First-principles data

crystal; case; method; remark; nuclear quadrupole coupling constant C_Q of ¹⁷O [MHz]
amorphous InGaZnO4 (a-InGaZnO4); "O atom (bonded to 1 Ga and 2 Zn; 3.47 Å from the defect) at an O vacancy holding two H (charge +2; as one H on metal and a hydroxyl; the missing O was bonded to 1 Ga and 3 Zn; nearest metals Zn at 1.8 Å, Zn at 1.9 Å, Zn at 2.7 Å, Ga at 3.1 Å and In at 3.4 Å)"; HSE06 on r2SCAN geometries; "such values missed their lab check; a learned potential made the glass"; -3.35